Calculated properties

1. HgGaON (space group Pca2₁, orthorhombic): HSE06 formation energy -0.4 eV/atom
2. Ca₃Sn₂N₂ (space group I4/mmm, tetragonal): HSE06 computed band gap 0.0 eV
3. BaRuO₄ (space group P2₁/c, monoclinic): r2SCAN shear modulus 18 GPa, Young's modulus 49 GPa
4. ZrTiS6 (space group Pm): r2SCAN+rVV10 density 3.48 g/cm³, energy above competing phases 17 meV/atom, cohesive energy 4.95 eV/atom
5. Sr₂CuMnO₃S (space group P4/nmm, tetragonal), (0 0 1) face: r2SCAN work function 2.9 eV
6. LaAs2 (space group P21/c): TASK computed excess of the least direct gap over the band gap in TASK 0.62 eV
7. Sr₂CuGa (space group R3m, rhombohedral): r2SCAN, from the optical spectrum plasma energy of the free electrons 3.30 eV
8. BaYSi₄N₇ (space group P6₃mc, hexagonal): r2SCAN lattice thermal conductivity in its best direction at 300 K by the Boltzmann equation in r2SCAN 11.58 W/(m K)